| formula | space group | case | method | remark | result |
|---|---|---|---|---|---|
| MgPt2Ni | Cmmm | - | r2SCAN+rVV10 | - | energy of formation -0.50 eV/atom |
| orthorhombic TaTi3C2Si2 | No. 25 | - | DFT (r2SCAN) | - | density of states within about 0.2 eV of the Fermi level 0.537 states/eV per atom |
| ReFePd | P3m1 | - | HLE17 | not the ground state; doubtful | density of states within about 0.2 eV of the Fermi level 1.089 states/eV per atom; mean Fermi velocity 3.451 10⁵ m/s |
| tetragonal cadmium platinum phosphide (CdPt5P) | No. 123 | in the MgPt5P lattice | HSEsol | without LO-TO splitting | top optical phonon 366 cm-1 |
| orthorhombic Be2CdSe2Te | No. 36 | - | DFT (r2SCAN) | - | energy of formation -0.72 eV/atom |
| rhombohedral tantalum niobium nitride (TaNb5N6) | No. 155 | - | SevenNet-l3i5 (machine-learned potential) | without LO-TO splitting | top optical phonon 663 cm-1 |
| SrCu2Te2 | Fmmm | - | DFT (r2SCAN) | - | highest zone-centre vibration of the computed cell 149.1 cm⁻¹ |
| rhombohedral Ga4Al3NP6 | No. 160 | - | GFN1-xTB (tight binding) | - | volume 20.7 Å³/atom |
| monoclinic In2Ge2ScGaSe6 | No. 5 | - | DFT (r2SCAN) | - | density of states within about 0.4 eV of the Fermi level 0.230 states/eV per atom |
| rhombohedral barium gold arsenide (Ba2AuAs) | No. 160 | - | PBEsol on HSE06 bands with spin–orbit coupling | - | electron mobility at 300 K (mean over directions) 89.74 cm²/(V s); electron mobility at 300 K (in the basal plane) 91.67 cm²/(V s); electron mobility at 300 K (along c) 85.87 cm²/(V s) |
| trigonal tin indium selenide (SnIn4Se7) | No. 164 | - | r2SCAN+rVV10 | - | energy of formation -0.62 eV/atom |
| rhombohedral ordered Mg0.5Zn0.5Se | No. 166 | under biaxial strain of -1.2% in the (10-10) plane | DFT (LDA) | - | volume 18.8 Å³/atom |
| tetragonal ordered MgTe0.5Se0.5 | No. 115 | - | OFR2 | - | volume 29.1 Å³/atom |
| Sr2HgO2Br2 | C2/m | - | DFT (PBEsol) | - | bulk modulus 44 GPa |
| tetragonal In3P2Sb | No. 119 | - | DFT (r2SCAN) | - | lattice constant a 4.330 Å; lattice constant c 18.33 Å; density 5.104 g/cm³; mean distance to the nearest neighbour 2.621 Å |
| orthorhombic Ca2PdNiZn intermetallic | No. 44 | 20 GPa | DFT (r2SCAN) | - | density of states within about 0.2 eV of the Fermi level 0.422 states/eV per atom |
| orthorhombic ReOs intermetallic | No. 51 | - | DFT (PBEsol) | - | density of states within about 0.4 eV of the Fermi level 0.658 states/eV per atom; shear modulus (Hill average) 253.4 GPa; Young's modulus (Hill average) 634.4 GPa; highest zone-centre vibration of the computed cell 201.3 cm⁻¹; energy of mixing from Re and Os in the P63/mmc structure -96.69 meV/atom; Poisson's ratio (Hill average) 0.252 |
| rhombohedral ordered Mg0.75Zn0.25Te | No. 166 | - | DFT (r2SCAN) | without LO-TO splitting | top optical phonon 281 cm-1 |
| monoclinic ZrSe2I2 | No. 12 | under biaxial strain of +2% in the (001) plane | HSE06+D3(BJ) | - | lowest optical phonon at the zone centre (negative if imaginary) 45.51 cm⁻¹ |
| monoclinic AsSeBr | No. 11 | - | RPA@r2SCAN | - | energy of formation -0.32 eV/atom |
| tetragonal Ti2WNi intermetallic | No. 123 | - | hybrid DFT (HSE06) | - | calculated band gap 0.00 eV |
| tetragonal barium ruthenium arsenide (BaRuAs) | No. 129 | +2% (001) biaxial strain, out-of-plane dimension fixed | OFR2 | - | density of states within about 0.2 eV of the Fermi level 0.653 states/eV per atom; energy relative to the unstrained cell 8.993 meV/atom; mean in-plane stress, positive in tension 2.540 GPa |
| tetragonal scandium niobium oxide (ScNbO4) | No. 88 | - | MACE-MPA-0 (machine-learned potential) | doubtful: the cell is unstable against strain in DFT | elastic constant C11 301.9 GPa; elastic constant C12 134.8 GPa; elastic constant C13 63.01 GPa; elastic constant C33 184.3 GPa; elastic constant C44 -4.45 GPa |
| tetragonal ordered Cd0.5Zn0.5PbSb2 | No. 82 | - | PET-OMAD-S (machine-learned potential) | - | lowest optical phonon at the zone centre (negative if imaginary) 32.58 cm⁻¹ |